According to HSE06 ΔSCF on r2SCAN+rVV10 geometries, a surface C atom (bonded to 2 H, and to N of the adsorbate; 0.9 Å above the adsorbate-free surface's top heavy atom) beside reacted atomic N (turned into CH3N (with CH3 from the slab, on Si)) on SiO2 (amorphous, Si-CH3 coverage 4.1 nm⁻²) (areal coverage of 0.69 per square nanometer) (remark: its lab check passed, but had no case like this; one small patch, and a learned potential made the glass; other products may be lower; about the mean of a spin-split line) has a C 1s binding energy (referenced to the vacuum level of the adsorbate-free surface, calibrated to one measured line) of 290.21 eV.